First-principles data

compound & symmetry & system & functional & E_strain [meV/atom] & average in-plane normal stress (+ tensile, − compressive) [GPa] \\
\hline
monoclinic Co2Pt2Cu3 & C2/m, #12 & +0.75% biaxial strain parallel to (001) & EAM (force field) & 1.059 & 1.854 \\